Calculated properties

| formula | space group | case | theory | remark | result |
|---|---|---|---|---|---|
| NiPtCoCu | Pmmm | -1.5% biaxial strain in the (100) plane | PET-OMat-S (machine-learned potential) | - | elastic strain energy 3.788 meV/atom; average of the two in-plane principal stresses (tension taken as positive) -3.337 GPa |
| Cu2ZnSnSSe3 | Cm | +3% biaxial strain in the (001) plane, other dimensions held | PBEsol+D3(BJ) | - | elastic strain energy 17.52 meV/atom; average of the two in-plane principal stresses (tension taken as positive) 4.221 GPa |
| HgCu3C | Pm-3m | -1.2% biaxial strain in the (001) plane | MACE-MPA-0 (machine-learned potential) | - | elastic strain energy 2.464 meV/atom; average of the two in-plane principal stresses (tension taken as positive) -2.658 GPa |
| AgAu | Pm | +2.25% shear strain between [010] and [001] | EAM (force field) | - | elastic strain energy 0.739 meV/atom; shear stress 0.624 GPa |
| MoTiSe4 | P-6m2 | -1% uniaxial strain along [0001] | LDA | - | elastic strain energy 0.353 meV/atom; stress along the uniaxial loading direction (positive for tension) -0.523 GPa |
| ZnSiN2 | P3m1 | +1.5% biaxial strain in the (0001) plane | PBEsol | - | elastic strain energy 5.601 meV/atom; average of the two in-plane principal stresses (tension taken as positive) 5.748 GPa |
| MoTiN2O2 | C2/m | +1% biaxial strain in the (010) plane | PBEsol | - | elastic strain energy 2.585 meV/atom; average of the two in-plane principal stresses (tension taken as positive) 3.528 GPa |
| NbPb2LaO6 | Amm2 | +0.75% biaxial strain in the (001) plane | PBE | - | elastic strain energy 0.648 meV/atom; average of the two in-plane principal stresses (tension taken as positive) 0.830 GPa |
| PtSnSe2S2 | - | 2D slab, +4.5% biaxial strain in its plane | PBE | - | elastic strain energy 43.36 meV/atom; average in-plane stress σ2D (+ tensile, − compressive) 3.517 N/m |
| Cd4S2SeTe | Cm | -3% biaxial strain in the (001) plane | r2SCAN | - | elastic strain energy 11.49 meV/atom; average of the two in-plane principal stresses (tension taken as positive) -2.062 GPa |
| Sn2GeSeTe2 | P-3m1 | +1.6% biaxial strain in the (0001) plane, other dimensions held | PBEsol | doubtful | elastic strain energy 4.705 meV/atom |
| InCuPI | I212121 | -3% biaxial strain in the (100) plane | PBEsol | - | elastic strain energy 8.277 meV/atom; average of the two in-plane principal stresses (tension taken as positive) -1.697 GPa |
| ordered W0.5Mo0.5 | Cmmm | +1% biaxial strain in the (001) plane | MACE-MPA-0 (machine-learned potential) | - | elastic strain energy 4.984 meV/atom; average of the two in-plane principal stresses (tension taken as positive) 4.941 GPa |
| PtHfS4 | P2/m | +3% uniaxial strain along [100] | PET-MAD-S 1.6+D3(BJ) (machine-learned potential) | - | elastic strain energy 1.570 meV/atom; stress along the uniaxial loading direction (positive for tension) 0.736 GPa |
| In2Ni3Cu | P-6m2 | +1% biaxial strain in the (0001) plane, other dimensions held | SevenNet-l3i5 (machine-learned potential) | - | elastic strain energy 2.634 meV/atom; average of the two in-plane principal stresses (tension taken as positive) 2.575 GPa |
| ordered InAs0.625Sb0.375 | Pm | +3% biaxial strain in the (100) plane | PBE | - | elastic strain energy 14.58 meV/atom; average of the two in-plane principal stresses (tension taken as positive) 2.351 GPa |
| InGaAsSb | P3m1 | +1.5% biaxial strain in the (0001) plane | PBE | - | elastic strain energy 4.066 meV/atom; average of the two in-plane principal stresses (tension taken as positive) 1.413 GPa |
| InSbTe3 | - | 2D slab, -2% biaxial strain in its plane | PBEsol | - | elastic strain energy 6.401 meV/atom; average in-plane stress σ2D (+ tensile, − compressive) -1.658 N/m |
| ordered Ta0.2Nb0.8N | P-6m2 | +1.2% biaxial strain in the (11-20) plane | MACE-MPA-0 (machine-learned potential) | - | elastic strain energy 7.313 meV/atom; average of the two in-plane principal stresses (tension taken as positive) 8.791 GPa |
| ordered Ba0.5Sr0.5F2 | P4/mmm | +1% biaxial strain in the (100) plane | PBE | - | elastic strain energy 1.167 meV/atom; average of the two in-plane principal stresses (tension taken as positive) 0.970 GPa |
| ordered Sn0.25Ge0.375Si0.375 | Cm | +2% uniaxial strain along [100] | MACE-MPA-0 (machine-learned potential) | - | elastic strain energy 2.896 meV/atom; stress along the uniaxial loading direction (positive for tension) 1.855 GPa |
| In2TeS | Ima2 | +1% uniaxial strain along [100] | r2SCAN | - | elastic strain energy 0.537 meV/atom; stress along the uniaxial loading direction (positive for tension) 0.595 GPa |
| AlGaIn2P4 | I-4 | +1% biaxial strain in the (100) plane | PET-MAD-S 1.6 (machine-learned potential) | - | elastic strain energy 1.574 meV/atom; average of the two in-plane principal stresses (tension taken as positive) 1.037 GPa |
| GeSi2 | Cm | +2% uniaxial strain along [010] | GFN1-xTB (tight binding) | - | elastic strain energy 3.078 meV/atom; stress along the uniaxial loading direction (positive for tension) 2.145 GPa |
| CuSn4 | Ccce | +1% biaxial strain in the (001) plane | PBE | - | elastic strain energy 1.167 meV/atom; average of the two in-plane principal stresses (tension taken as positive) 0.955 GPa |
| AlGa2P3 | I-4m2 | +2% biaxial strain in the (110) plane, other dimensions held | PET-MAD-S 1.6 (machine-learned potential) | - | elastic strain energy 8.884 meV/atom; average of the two in-plane principal stresses (tension taken as positive) 3.326 GPa |
| AlGa2In2Sb5 | Imm2 | -1.5% biaxial strain in the (001) plane | PBE+D3(BJ) | doubtful | elastic strain energy 3.244 meV/atom |
| CdI2-type HfS2 | - | +3% biaxial strain in the (0001) plane, other dimensions held | PET-OMAD-S+D3(BJ) (machine-learned potential) | - | elastic strain energy 18.61 meV/atom; average of the two in-plane principal stresses (tension taken as positive) 4.700 GPa |
| Sn3Ge3Si6N16 | P1 | -2.25% biaxial strain in the (010) plane | r2SCAN | - | elastic strain energy 15.44 meV/atom; average of the two in-plane principal stresses (tension taken as positive) -8.815 GPa |
| TiHfSr2O6 | Amm2 | +3% biaxial strain in the (100) plane, other dimensions held | PBE | - | elastic strain energy 18.59 meV/atom; average of the two in-plane principal stresses (tension taken as positive) 6.620 GPa |
| Ti2CaBaO6 | P4/mmm | +2.4% biaxial strain in the (110) plane | PET-OMat-S (machine-learned potential) | - | elastic strain energy 14.33 meV/atom; average of the two in-plane principal stresses (tension taken as positive) 7.402 GPa |
| PdCo3Si4 | R3 | +1.5% uniaxial strain along [0001], other dimensions held | SevenNet-l3i5 (machine-learned potential) | - | elastic strain energy 2.254 meV/atom; stress along the uniaxial loading direction (positive for tension) 4.038 GPa |